Experiment gives NaIO4 (I41/a) a refractive index of 1.743 (H0_4, tetragonal, at 589 nm, along c). When scheelite-type NaIO4 (I41/a) is calculated with r2SCAN, of the electrons alone, at long wavelengths, the refractive index is 1.728 and the birefringence is 0.048.

When K2NbO3(OH) (Pc) is calculated with r2SCAN, of the electrons alone, at long wavelengths, the refractive index is 1.917 and the birefringence is 0.211.

We ran r2SCAN, of the electrons alone, at long wavelengths on Ba3Nd2Y2O9 (R32) and found that its refractive index is 1.990 and its birefringence is 0.019.

When ScP2O6F (I-42d) is calculated with PBEsol, of the electrons alone, at long wavelengths, the refractive index is 1.651 and the birefringence is 0.047.

When Ca2H2(CN2) (P-3m1) is calculated with r2SCAN, of the electrons alone, at long wavelengths, the refractive index is 1.838 and the birefringence is 0.297.

We ran r2SCAN, of the electrons alone, at long wavelengths on SmTiTaO6 (Pna21) and found that its refractive index is 2.273 and its birefringence is 0.137.

When Tc7CuSi13 (Cc) is calculated with r2SCAN, of the electrons alone, at long wavelengths, the refractive index is 5.194 and the birefringence is 0.377.

We ran r2SCAN, of the electrons alone, at long wavelengths on Rb3TbF6 (P21/c) and found that its refractive index is 1.415 and its birefringence is 0.006.

When Ca6BiAsN2 (Fm-3m) is calculated with r2SCAN, of the electrons alone, at long wavelengths, the refractive index is 2.941 and the birefringence is 0.000.

When NaGeP (R3m) is calculated with r2SCAN, of the electrons alone, at long wavelengths, the refractive index is 3.003 and the birefringence is 0.699.

When PbZnF6 (R-3) is calculated with r2SCAN, of the electrons alone, at long wavelengths, the refractive index is 1.641 and the birefringence is 0.031.

We ran r2SCAN, of the electrons alone, at long wavelengths on Ba2CaBr6 (Immm) and found that its refractive index is 1.779 and its birefringence is 0.005.

We ran r2SCAN, of the electrons alone, at long wavelengths on Li2O2 (Pnnm) and found that its refractive index is 1.590 and its birefringence is 0.141.

We ran r2SCAN, of the electrons alone, at long wavelengths on Ba2ZnO3 (Cmcm) and found that its refractive index is 1.994 and its birefringence is 0.137.

When Ba(IO3)2 (R3) is calculated with r2SCAN, of the electrons alone, at long wavelengths, the refractive index is 1.819 and the birefringence is 0.161.

Measurements on KNO3 (Pnma) find a refractive index of 1.335 (at 589 nm, lower of two listed indices). Measurements on KNO3 (orthorhombic nitre, Pnma) find a size of the birefringence of 0.17 (at 589 nm). We ran r2SCAN, of the electrons alone, at long wavelengths on phase III KNO3 and found that its refractive index is 1.464 and its birefringence is 0.197.